PBEsol ΔSCF on r²SCAN+rVV10 geometries run on Ru(0001), with a quarter layer of O in hcp hollows (2×2), Cl atom (in Cl3OW; bonded to W, and to Ru of the surface; one of 2 alike) of reacted WOCl4 (split into Cl3OW (on O and Ru) and Cl (on Ru)), coverage 0.99 per nm² (remark: its lab check passed, but had no case like this; other products may be lower) finished: Cl 2p3/2 core-level binding energy (CLBE, Fermi-level reference, aligned to one measured peak) = 198.65 eV
r²SCAN ΔSCF on r²SCAN+rVV10 geometries run on bare TiN(100), Cl atom (bonded to Ti of the surface; one of 2 alike) of reacted Cl2 (split into 2 × Cl (on Ti)), coverage 0.86 per nm² (remark: its lab check passed, but had no case like this; other products may be lower) finished: Cl 2p3/2 core-level binding energy (CLBE, Fermi-level reference, aligned to one measured peak) = 198.00 eV
PBEsol ΔSCF on r²SCAN+rVV10 geometries run on chlorinated rutile TiO2(110), with 2.6 terminal Cl and 2.6 bridging Cl per nm², surface Cl atom (bonded to 2 Ti; 0.6 Å below the surface's top heavy atom; one of 3 alike) (remark: its lab check passed, but had no case like this) finished: Cl 2p3/2 XPS binding energy on the vacuum scale with single-line experimental calibration = 204.64 eV
PBEsol ΔSCF on r²SCAN+rVV10 geometries run on bare wurtzite ZnO(10-10), Cl atom (bonded to 2 Zn of the surface; one of 2 alike) of the adsorbed product of the step HfCl3* → HfCl2* + Cl* (earlier: HfCl4 dissociates at its bond to Cl), coverage 0.75 per nm² (remark: its lab check passed, but had no case like this; the product may have lower forms) finished: Cl 2p3/2 binding energy (referenced to the vacuum level of the adsorbate-free surface, calibrated to one measured line) = 204.23 eV
HSE06 ΔSCF on r²SCAN+rVV10 geometries run on amorphous Si3N4 with areal densities of 4.3 × 10¹⁴ NH2/cm² and 4.3 × 10¹⁴ NH/cm², Cl atom (in Cl3Hf; bonded to Hf; one of 3 alike) of the adsorbed product of the step N-H* + HfCl4 → N-HfCl3* + HCl, at a coverage of 0.86/nm² (remark: its lab check passed, but had no case like this; one small patch, and a learned potential made the glass; the surface is metastable, as it has a lower form; the product may have lower forms) finished: Cl 2p3/2 binding energy (referenced to the vacuum level of the adsorbate-free surface, calibrated to one measured line) = 202.60 eV
PBEsol ΔSCF on r²SCAN+rVV10 geometries run on fluorinated monoclinic HfO2(001), with 7.6 bridging F per nm², Cl atom (bonded to Hf of the surface) of reacted SiMe3Cl (split into C3H9Si (on O) and Cl (on Hf)), coverage 0.95 per nm² (remark: its lab check passed, but had no case like this; one of several forms of this termination; the surface is metastable, as it has a lower form; other products may be lower) finished: Cl 2p3/2 binding energy (referenced to the vacuum level of the adsorbate-free surface, calibrated to one measured line) = 203.66 eV
r²SCAN ΔSCF on r²SCAN+rVV10 geometries run on clean amorphous InGaZnO4, Cl atom (bonded to O and Zn of the surface) of reacted Cl2 (split into Cl (on Zn) and Cl (on O and Zn)), at a coverage of 0.86/nm² (remark: its lab check passed, but had no case like this; one small patch, and a learned potential made the glass; other products may be lower; less sure, as electrons probably drifted into a level that the hole pulls down) finished: Cl 2p3/2 binding energy (referenced to the vacuum level of the adsorbate-free surface, calibrated to one measured line) = 206.96 eV
PBEsol ΔSCF on r²SCAN+rVV10 geometries run on (110) surface of molybdenum with a 2×1 superstructure of oxygen in threefold hollows at half-monolayer coverage, Cl atom (in BCl2; bonded to B) of reacted BCl3 (split into BCl2 (on Mo and O) and Cl (on Mo)), at a coverage of 0.89/nm² (remark: its lab check passed, but had no case like this; other products may be lower) finished: Cl 2p3/2 core-level binding energy (CLBE, Fermi-level reference, aligned to one measured peak) = 200.25 eV